Computed values

crystal & case & theory & remark & common logarithm of the desorption rate coefficient k$_{des}$ in s⁻¹ at 200 °C & common logarithm of the desorption rate coefficient k$_{des}$ in s⁻¹ at 300 °C & common logarithm of the desorption rate coefficient k$_{des}$ in s⁻¹ at 400 °C \\
\hline
O$_{2}$ adsorbed on the Al/Cu-terminated (001) surface of η2-CuAl, indexed with b < c < a & - & detailed balance with unit sticking on rev-vdW-DF2 & this method missed its lab check on binding energies; some starts fell apart, so it may be short-lived & -20.1 & -13.8 & -9.3 \\
Al(CH3)3 adsorbed on Al-terminated D023-ZrAl3(110) & - & detailed balance with unit sticking on rev-vdW-DF2 & this method missed its lab check on binding energies; some starts fell apart, so it may be short-lived & 5.9 & 8.0 & 9.4 \\
Al(N(CH$_{3}$)$_{2}$)2Cp adsorbed on Ni$_{2}$Al$_{3}$(10$\bar{1}$1) with Al termination & - & detailed balance with unit sticking on RPBE//rev-vdW-DF2 & the same calculation in rev-vdW-DF2 missed its lab check on binding energies; an adsorbate's ring lies on the surface, and has nearly left its metal & 8.9 & 11.3 & 12.9 \\
SiF$_{2}$ on the Si-terminated ZrSi$_{2}$(021) surface (axes c < a < b) & - & detailed balance with unit sticking on RPBE//rev-vdW-DF2 & the same calculation in rev-vdW-DF2 missed its lab check on binding energies & -0.5 & 2.5 & 4.5 \\
Al(dmap)I2 adsorbed on Al-terminated NiAl(100) & dmap: 1-dimethylamino-2-propoxide & detailed balance with unit sticking on RPBE//rev-vdW-DF2 & the same calculation in rev-vdW-DF2 missed its lab check on binding energies; some starts fell apart, so it may be short-lived & 6.7 & 8.7 & 10.2 \\
Sc(Me-amd)3 adsorbed on Sc/Si-terminated ScSi(010) (axes c < a < b) & Me-amd: N,N'-dimethylacetamidinate & detailed balance with unit sticking on rev-vdW-DF2 & this method missed its lab check on binding energies & -19.2 & -11.8 & -6.7 \\
MoH2Cp2 adsorbed on Mo/Si-terminated tetragonal MoSi2(110) & - & detailed balance with unit sticking on optB88-vdW//rev-vdW-DF2 & the same calculation in rev-vdW-DF2 missed its lab check on binding energies & -12.9 & -7.6 & -4.0 \\
Pt(111) with adsorbed Al(CH$_{3}$)$_{2}$F & - & detailed balance with unit sticking on rev-vdW-DF2 & this method missed its lab check on binding energies; a bond is so stretched that an adsorbate may be little more than its pieces & -5.8 & -1.7 & 1.2 \\
PH3 adsorbed on Rh(100) & - & detailed balance with unit sticking on rev-vdW-DF2 & this method missed its lab check on binding energies & -2.5 & 0.6 & 2.7 \\
SiBr3Cl adsorbed on Si-terminated HfSi(210) (axes b < c < a) & - & detailed balance with unit sticking on optB88-vdW//rev-vdW-DF2 & the same calculation in rev-vdW-DF2 missed its lab check on binding energies & 7.2 & 8.8 & 9.9 \\
CH3C(CH2)NCH2 adsorbed on Ni/Si-terminated NiSi(010) (axes b < a < c) & - & detailed balance with unit sticking on rev-vdW-DF2 & this method missed its lab check on binding energies & -16.9 & -10.6 & -6.2 \\